First-principles data

clean (100)-oriented TiN surface, full inhibitor layer of 1-hexene (bound by BuCHCH2 → C6H11* + ½ H2), A = 1.78 nm², θ = 3.4 molecules nm⁻² by r2SCAN+rVV10 (remark: its electronic state is in doubt; the full layer is unfavourable at 200 °C and 100 Pa; this layer may not form) => widest pinhole diameter upon removal of the most weakly adsorbed molecule 1.9 Å, van der Waals surface coverage 0.97, diameter of the widest gap between adsorbed molecules 0.5 Å, average layer height above the surface, taken at the molecules' uppermost atoms 6.2 Å
a-HfO$_{2}$ with a surface OH coverage of 6.7 per nm², full inhibitor layer of butylsilane (bound by SiH3(nBu) + H* → SiC4H11* + H2), A = 1.19 nm², θ = 4.2 molecules nm⁻² by r2SCAN+rVV10 (remark: one patch of a glass that a learned potential made; this layer may not form) => widest pinhole diameter upon removal of the most weakly adsorbed molecule 1.7 Å, van der Waals surface coverage 0.97, diameter of the widest gap between adsorbed molecules 1.0 Å, average layer height above the surface, taken at the molecules' uppermost atoms 6.0 Å